DFT results

CuHo2Ge6 (1 0 0) surface in Amm2, no. 38, Ho2Ge2-terminated, with CuGe4 beneath | r2SCAN meta-GGA | workfunction: 3.78 eV
AlGaP2 in P-4m2, no. 115, P monovacancy (V_P) | r2SCAN with HSE06 band edges (remark: further charges may be stable) | number of unpaired electrons in the +3 charge state: 0.00 | number of unpaired electrons in the +1 charge state: 0.00 | number of unpaired electrons in the 0 charge state: 1 | number of unpaired electrons in the -1 charge state: 0.00
IrBaGe3 (1 0 0) surface in I4mm, no. 107, IrBaGe3-terminated, with IrBaGe3 beneath | r2SCAN meta-GGA | surface energy per unit area: 0.86 J/m²
Cd3HgSe4 in P-43m, no. 215, Li on the Cd site (Li_Cd) | HSE06 hybrid DFT | E(+1/-1) - E_VBM: 0.24 eV | E_CBM - E(+1/-1): 0.83 eV
ZnLaPO in P4/nmm, no. 129, La antisite on the Zn site (La_Zn), under the most favorable growth conditions for the defect | r2SCAN with HSE06 band edges (remark: further charges may be stable) | ΔEf(q = +1) with the Fermi energy at the VBM: 1.86 eV | ΔEf(q = 0) with the Fermi energy at the VBM: 3.29 eV
BaFe2P4O14 (0 0 1) surface in P-1, no. 2, terminated by a half-occupied layer of Ba, with O beneath, from the bulk band edges | r2SCAN+U | ionization energy: 7.98 eV
CdCsAsSe3 in P21/c, no. 14, As monovacancy (V_As) | r2SCAN+rVV10 with HSE06 band edges (remark: further charges may be stable) | E(+1/-1) - E_VBM: 1.07 eV | E_CBM - E(+1/-1): 1.76 eV | E(-1/-3) - E_VBM: 2.26 eV | E_CBM - E(-1/-3): 0.57 eV
Cu7Ge in Fm-3m, (110) surface, ending in 4 Cu over Cu3Ge | r2SCAN meta-GGA | workfunction: 4.31 eV